Calculated properties

MoNi5 (space group P-62m) was studied in EAM (force field), where its bulk modulus B equals 151 GPa. A (0 1 0)-oriented surface of CaMg2Ir (space group Cmcm, no. 63) (slab thickness = 10.2 Å) was studied in r2SCAN+SOC, where its calculated energy band gap equals 0.00 eV. TiNbAlN (space group P-6m2, no. 187) was studied in SevenNet-l3i5 (machine-learned potential), where its bulk modulus B equals 175 GPa. Within DFT-HSE06, a (11-20)-oriented surface of Mg4Ag3Ge (space group R-3m, no. 166) (slab thickness = 11.6 Å) is found to have a workfunction of 4.00 eV. Within CAM-B3LYP, Y3Sc5N8 (space group Cm) is found to have a calculated maximum bandgap in the neighbourhood of the Fermi energy of 3.791 eV and a calculated energy of the lowest unoccupied state relative to the highest occupied state of 3.791 eV. Within DFT-r2SCAN, a (1 0 0)-oriented surface of BaPt2AsSb (space group P21/m, no. 11) (slab thickness = 9.4 Å) is found to have a workfunction of 3.73 eV. ScNi6Si6 (space group P6/mmm) was studied in DFT (LDA), where its average DOS within approximately ±0.4 eV of the Fermi level equals 0.501 states/eV per atom. A neutral Cu vacancy (site 2 of 2) in Cu6Zn6In (space group C2/m) (26-atom cell, from the pure elements) was studied in DFT-HSE06 (remark: doubtful: it includes the strain energy of another functional's geometry), where its energy of formation equals 0.89 eV. Within HSEsol, a (0 0 1)-oriented surface of Sr2IrN2 (space group I4/mmm, no. 139) (slab thickness = 18.6 Å) (remark: doubtful: it includes the strain energy of another functional's geometry) is found to have a surface energy of 0.80 J/m2. Within r2SCAN+rVV10, a (1 0 0)-oriented surface of MgPt2In (space group I4/mmm, no. 139) (slab thickness = 8.3 Å) is found to have a surface energy of 1.53 J/m2. Within rMGGAC, Sr3MgO (space group Pm-3m) is found to have an average DOS within approximately ±0.4 eV of the Fermi level of 0.627 states/eV per atom. A neutral gallium-on-silver antisite (Ga_Ag) in Sc2AgGa (space group Fm-3m, no. 225) (32 atoms per supercell, pure elements as reference) was studied in TM (remark: doubtful: it includes the strain energy of another functional's geometry), where its energy of formation equals -0.74 eV. A (1 1 0)-oriented surface of Y3Ru2Au (space group P4/mmm, no. 123) (slab thickness = 12.0 Å) was studied in DFT-PBEsol (remark: doubtful), where its average DOS within approximately ±0.2 eV of the Fermi level equals 0.689 states/eV per atom. Silicon-site gold (Au_Si) in TaSi2 (space group P3212, no. 153) (substituted fraction x = 1/18) was studied in mBEEF (remark: doubtful: it includes the strain energy of another functional's geometry), where its substitution energy E_sub equals 1.16 eV. Within MACE-MPA-0+D3(BJ) (machine-learned potential), sulfur-site oxygen (O_S) (site 1 of 2) in MgCu2SiS3Se (space group Cm, no. 8) (substituted fraction x = 1/15) is found to have a substitution energy E_sub of -1.65 eV. Within Stillinger-Weber (force field), Cd5SSeTe3 (space group Cm, no. 8) (remark: without LO-TO splitting) is found to have a highest-frequency Γ mode without LO–TO splitting of 343 1/cm.